Computed values

Within GGA-PBEsol, the band of the Si-H stretch of SiH bonded to three Si (one mode per cell) at the reacting site before the step BH3(g) + H* → BH2* + H2(g) (at a surface Ge atom next to Si) on H-covered Si(001)-2×1 (2.4 nm² cell) (remark: not checked against measurements) is found to have an out-of-plane IR intensity per cell of 14 km/mol. Within GGA-PBEsol, the band of the torsion of OH bonded to Si (one mode per cell) at the reacting site before the step O-HfCl3* + NH3 → O-HfCl2(NH2)* + HCl (earlier: HfCl4 binds at O-H and loses Cl as HCl) on α-cristobalite SiO2(101) with 4.9 single silanols per nm² (1.6 nm² cell) (remark: not checked against measurements; rough, from few k-points) is found to have an infrared intensity per cell, sum of the two in-plane polarizations of 110 km/mol. The band of the bend of OH bonded to two Al (the 2nd highest in wavenumber of 6 such; one mode per cell) on OH-terminated amorphous Al2O3 (7.2 OH nm⁻²) (lateral cell size 1.1 nm²) was studied in GGA-PBEsol (remark: not checked against measurements; one small patch, and a learned potential made the glass; rough, from few k-points), where its infrared intensity per cell, sum of the two in-plane polarizations equals 200 km/mol. Within rev-vdW-DF2, the band of the antisymmetric N-H stretch of NH2 bonded to two Hf (4 modes per cell) on aminated monoclinic HfO2(001), with 3.8 bridging NH2 and 3.8 bridging OH per nm² (1.1 nm² cell) (remark: not checked against measurements) is found to have an out-of-plane IR intensity per cell of 4.9 km/mol. The band of the scissor of NH2 bonded to Si (3 modes per cell) at the reacting site after the step N-H* + SiMe3(NMe2) → N-SiMe2(NMe2)* + CH4 on β-Si3N4(0001) with 6.0 NH2 and 6.0 NH per nm² (1.5 nm² cell) was studied in GGA-PBEsol (remark: not checked against measurements; the product may have lower forms), where its out-of-plane IR intensity per cell equals 62 km/mol. Within rev-vdW-DF2, the band of the Ge-H stretch of GeH bonded to three Ge (2 modes per cell) at the reacting site before the step SiH3* → SiH* + H2(g) (at two bonded surface atoms (Ge-SiH3 and Ge-H)) on H/Ge(110) (H-capped everywhere but the reacting site) (lateral cell size 1.4 nm²) (remark: not checked against measurements) is found to have an out-of-plane IR intensity per cell of 26 km/mol. The band of the torsion of NH3 bonded to Al (mixed with the motion of the slab's own bonds; one mode per cell) on AlN(0001) with a full mixed monolayer on the first-layer Al atoms (75% NH2, 25% NH3) (lateral cell size 1.0 nm²) was studied in r2SCAN+rVV10 (remark: not checked against measurements; the slab has an unscreened polarization field), where its out-of-plane IR intensity per cell equals 4.1 km/mol. The band of the antisymmetric Ga-N stretch of NH bonded to three Ga (mixed with the skeletal bend at NH bonded to three Ga; 2 modes per cell) at the reacting site after the step H2O(g) → OH* + H* (at two bonded surface atoms (bare Ga and bare N)) on clean GaN(10-10) (lateral cell size 1.3 nm²) was studied in r2SCAN+rVV10 (remark: not checked against measurements; the product may have lower forms; less sure, as it couples to atoms that were held), where its out-of-plane IR intensity per cell equals 0.6 km/mol.